DFT results

Within r2SCAN+rVV10, HfPt2Se6 [C2/m, no. 12] is found to have a formation energy of -0.8 eV per atom.

Hf2Mo2C3 [R-3m, no. 166] was studied in r2SCAN+rVV10, where its formation energy equals -0.3 eV per atom.

MnIrCoGe [F-43m, no. 216] was studied in MACE-MPA-0 (machine-learned potential), where its formation energy equals -0.2 eV per atom.

Within LDA, GeBi2Sb2S7 [P-3m1] is found to have a formation energy of -0.3 eV per atom.

Within r2SCAN, Ca5PdAu4 [P4/mmm] is found to have a formation energy of -0.8 eV per atom.

Within HSE06+D3(BJ), TaW3S2Se6 [P-6m2, no. 187] (remark: doubtful: it includes the strain energy of another functional's geometry) is found to have a formation energy of -0.7 eV per atom.

Within BEEF-vdW, Ni3Zn [I4/mmm, no. 139] (remark: doubtful: it includes the strain energy of another functional's geometry) is found to have a formation energy of -0.1 eV per atom.

ScAgSi [P-62m, no. 189] was studied in MACE-MPA-0 (machine-learned potential), where its formation energy equals -0.5 eV per atom.

Within LDA, TiTa4Cr5 [P4/mmm] (remark: doubtful: it includes the strain energy of another functional's geometry) is found to have a formation energy of 0.0 eV per atom.

NaMoGa2F6 [Fm-3m, no. 225] was studied in MS1, where its formation energy equals -2.0 eV per atom.

Pd4S [P-421c, no. 114] was studied in r2SCAN, where its formation energy equals -0.2 eV per atom. In the lab, it shows a formation enthalpy of -67 kJ/mol, or -0.139 eV/atom (298 K).

TaWMo2C4 [P3m1, no. 156] was studied in LDA, where its formation energy equals -0.3 eV per atom.

Within LDA, Ga3P2As [Immm] (remark: doubtful: it includes the strain energy of another functional's geometry) is found to have a formation energy of -0.1 eV per atom.

Within r2SCAN-L, IrTeBr [Pmmn, no. 59] (remark: doubtful: it includes the strain energy of another functional's geometry) is found to have a formation energy of -0.4 eV per atom.

LaCu6As2 [P4/mmm, no. 123] was studied in r2SCAN, where its formation energy equals -0.4 eV per atom.

CsPbGeO3F [P-6m2, no. 187] was studied in SevenNet-0+D3(BJ) (machine-learned potential), where its formation energy equals -1.6 eV per atom.